Simulation summary

r2SCAN gives the (100) surface of BaAg2Al2 (P4/nmm) (9.2 Å film) a density of states within about 0.2 eV of the Fermi level of 0.623 states/eV per atom.

HSE06 gives AgInTe2 (I-42d) a calculated widest gap near the Fermi level of 0.945 eV and a calculated gap between filled and empty levels of 0.945 eV. In the lab, AgInTe2 (I-42d) shows a band gap of 0.95 eV (chalcopyrite, thermal gap at 0 K).

PBEsol+SOC predicts that the (001) surface plane of cubic thulium monosulfide (TmS) (Fm-3m) (5.5 Å film) has a largest spin moment on one atom of 1.009 μB and a largest orbital moment on one atom, in size of 2.038 μB.

LDA gives a neutral missing Mg atom (site 5 of 5) in tetragonal Mg14InBi (P4/mmm) (32-atom cell, from the pure elements) (remark: doubtful: it includes the strain energy of another functional's geometry) a formation energy of 0.70 eV.

optPBE-vdW predicts that a (001)-oriented slab of Pd2Au5Ag2 (about 8 Å thick (on the ordered crystal's own axes), with Cu for the outermost Au) (remark: doubtful) has a density of states within about 0.2 eV of the Fermi level of 0.269 states/eV per atom.

HISS gives the (11-20) surface plane of rhombohedral HfTaCN (R-3m) (4.8 Å film) a work function of 3.61 eV.

PBEsol+SOC predicts that hexagonal RhCo3 (P6_3/mmc) has a density of states within about 0.2 eV of the Fermi level of 1.160 states/eV per atom, a largest spin moment on one atom of 1.671 μB and a largest orbital moment on one atom, in size of 0.078 μB.

HSE06 gives a Si substitutional on P (site 4 of 4) in monoclinic InAl2BP4 (Pm) (1 in 16) (remark: doubtful: it includes the strain energy of another functional's geometry) a substitution energy of 1.30 eV.

mBEEF gives Sc2Ti2CBi2 (I4/mmm) a density of states within about 0.2 eV of the Fermi level of 0.712 states/eV per atom.

r2SCAN gives a Co substitutional on Ge in stannite copper zinc germanium sulfide (1 in 4) (remark: doubtful: the moment doesn't fit the electron count, so bands are partly filled on this k-mesh) a net spin moment of the cell of 2.111 μB and a largest spin moment on one atom of 2.119 μB.

rVV10 predicts that a neutral missing Pt atom (site 2 of 3) in trigonal ZrSnPt3Se10 (P3m1) (45-atom cell, from the pure elements) has a formation energy of 3.30 eV.

r2SCAN predicts that a neutral Ta vacancy in TaWMo2 (P4/mmm) (32-atom cell) has a mean outward shift of the defect site's first shell of neighbours of -0.029 Å and a largest shift of a host atom of 0.031 Å.

rev-vdW-DF2 predicts that the (11-20) surface plane of rhombohedral PtAg2Cu4 (R3m) (6.8 Å film) (remark: doubtful: it includes the strain energy of another functional's geometry) has a surface energy of 1.56 J/m².

HSE03 gives a nanosheet of ZrSSe (remark: doubtful) an electron affinity of 4.97 eV.

HSE06 gives Zn substituting for Ge in Cu2GeS3 (Imm2) (1 in 5) a density of states within about 0.4 eV of the Fermi level of 0.184 states/eV per atom.

BEEF-vdW predicts that a Nb substitutional on Ti (site 3 of 3) in trigonal TiWCN (P3) (1 in 9) (remark: doubtful: it includes the strain energy of another functional's geometry) has a substitution energy of 0.13 eV.

LDA predicts that a neutral Ca vacancy in Ca2NiAgC (P4/mmm) (30-atom cell, from the pure elements) (remark: doubtful: it includes the strain energy of another functional's geometry) has a formation energy of 3.39 eV.

vdW-DF-cx gives a Mo substitutional on Ta (site 1 of 3) in a sheet of Ta5S8 (1 in 10) a calculated gap between filled and empty levels of 0.000 eV.

r2SCAN gives orthorhombic ScNi2Pt2Au (Imm2) a volume of 14.9 Å³ per atom.

PET-OMat-S (machine-learned potential) gives orthorhombic Co5Ir7 (Cmmm) a bulk modulus of 228 GPa.

MACE-MPA-0 (machine-learned potential) predicts that the (11-20) surface of NiAs-type BaO (P63/mmc) (3.7 Å film) has a surface energy of 0.27 J/m².

r2SCAN+SOC gives a neutral missing Cu atom (site 3 of 5) in triclinic AuCu5Sn5Bi (P1) (24-atom cell, from the pure elements) (remark: doubtful: it includes the strain energy of another functional's geometry) a formation energy of 0.23 eV.

TPSS predicts that monoclinic Mg6CrWN8 (Cm) (remark: doubtful: it includes the strain energy of another functional's geometry) has an energy of mixing from Mg3CrN4 and Mg3WN4 in the C2/m structure of 10.24 meV/atom.

r2SCAN predicts that a Hg substitutional on Ga in chalcopyrite copper gallium diselenide (1 in 8) has a lattice constant a of 5.610 Å, a lattice constant c of 11.26 Å, a mean distance from the doped site to its 4 nearest neighbours of 2.624 Å and a change in volume per atom of 1.464 %.

r2SCAN predicts that a neutral missing Ca atom (13-fold site) in monoclinic Ca3Mg4Ge4 (C2/m) (33-atom cell, from the pure elements) has a formation energy of 2.04 eV.

PBEsol predicts that hexagonal GdPdCd (P-62m) has a formation energy of -0.69 eV per atom.

MACE-MPA-0 (machine-learned potential) predicts that tetragonal LaSc5Zn4 (P4/mmm) has a shear modulus (Hill average) of 32.72 GPa, a Young's modulus (Hill average) of 79.59 GPa, an elastic constant C11 of 75.83 GPa, an elastic constant C12 of 35.55 GPa, an elastic constant C13 of 33.65 GPa and an elastic constant C33 of 64.84 GPa.

PBEsol predicts that a (110) film of ScAuAg (about 7 Å thick, with Cu for the outermost Ag) has a work function of 4.04 eV.

HSE06 predicts that neutral interstitial N in cubic Laves phase lanthanum dialuminide (Fd-3m) (24-atom cell) has a density of states within about 0.4 eV of the Fermi level of 0.434 states/eV per atom.

HISS predicts that the (001) surface of Hf2V2C3 (C2/m) (10.0 Å film) (remark: doubtful: it includes the strain energy of another functional's geometry) has a surface energy of 1.94 J/m².

HSE06 predicts that CoNiB2 (Pmc21) has a formation energy of -0.13 eV per atom.

r2SCAN predicts that neutral interstitial Xe in trigonal NiAu2Sb6 (P-31m) (27-atom cell) has a density of states within about 0.4 eV of the Fermi level of 0.417 states/eV per atom.